r2SCANh predicts that Ra2AcNbO6 [R3] has a ΔH_f of -3.1 eV atom⁻¹.

rev-vdW-DF2 gives BiGaO3 [Cm] a ΔH_f of -1.6 eV atom⁻¹.